Simulation summary

At the r²SCAN level, La2ScMgO (space group P4/mmm) shows a principal EFG component Vzz at the O site of -2.98 ×10²¹ V/m², an oxygen electric field gradient (EFG) asymmetry parameter of 0.00, an unsigned quadrupole coupling constant (QCC) of O of 1.84 MHz and a max. NQR freq. (O) of 0.553 MHz.